Simulation summary

compound	space group	case	method	lowest optical phonon frequency at Γ (imaginary shown as negative) [cm⁻¹]
HfPtNiZn	F-43m	+2% biaxial strain in the (111) plane	DFT-r2SCAN	90.09